Simulation summary

3R-CuGaO2 was studied in r²SCAN with the gap of HSE06, with independent particles, where its film's extinction coefficient k at 193 nm equals 1.37 and its film's refractive index n at 193 nm equals 1.52.